Simulation summary

When YSc$_{5}$P$_{6}$ (C2/m) is calculated with r2SCAN meta-GGA, the mean interband ε2 from 800 to 2500 nm is 7.6. When Ca$_{2}$RhGa$_{3}$ (P6$_{3}$/mmc) is calculated with r2SCAN meta-GGA, the mean interband ε2 from 800 to 2500 nm is 28. We ran r2SCAN meta-GGA on La$_{3}$RhAl$_{3}$Ge$_{2}$ (P-62m) and found that its mean interband ε2 from 800 to 2500 nm is 18. We ran r2SCAN meta-GGA on HfZrMnRu (P4mm) and found that its mean interband ε2 from 800 to 2500 nm is 30.